Simulation summary

| Compound | Symmetry | Method | Result |
|---|---|---|---|
| F9 Ni1 Sn3 | Cc | r2SCAN+U | absolute value of the spin moment μ<sub>S</sub> at the Ni site (SOC included) 1.74 μ_B |
| Eu1 Hf1 Na1 Nb1 O6 | F-43m | r²SCAN | absolute value of the spin moment μ<sub>S</sub> at the Eu site (SOC included) 6.76 μ_B; net spin magnetic moment including spin–orbit interaction 6.97 μB per formula unit |
| NiPt5 | Cmmm | r²SCAN | absolute value of the spin moment μ<sub>S</sub> at the Ni site (SOC included) 1.16 μ_B |
| Cs3 Np2 O9 Sr1 | P-3m1 | r²SCAN | absolute value of the spin moment μ<sub>S</sub> at the Np site (SOC included) 0.47 μ_B |
| Cu2CrTe3 | C2/m | r²SCAN | absolute value of the spin moment μ<sub>S</sub> at the Cr site (SOC included) 3.18 μ_B |
| Fe2 O6 Pt1 | Pnnm | r2SCAN+U | absolute value of the spin moment μ<sub>S</sub> at the Fe site (SOC included) 3.65 μ_B |
| ScFe4Sb12 | Im-3 | r²SCAN | absolute value of the spin moment μ<sub>S</sub> at the Fe site (SOC included) 1.40 μ_B |
| Pd2 Pt2 Rh1 | C2/m | r²SCAN | absolute value of the spin moment μ<sub>S</sub> at the Rh site (SOC included) 1.04 μ_B; absolute value of the spin moment μ<sub>S</sub> at the Pd site (SOC included) 0.32 μ_B; absolute value of the spin moment μ<sub>S</sub> at the Pt site (SOC included) 0.36 μ_B; net spin magnetic moment including spin–orbit interaction 2.31 μB per formula unit |